Computed values

strontium aluminum silicide (SrAlSi2) [P-3m1, trigonal] by r2SCAN → compression modulus 60 GPa
C8H13ClN4O3 [C2, monoclinic] by r2SCAN+rVV10 → compression modulus 24 GPa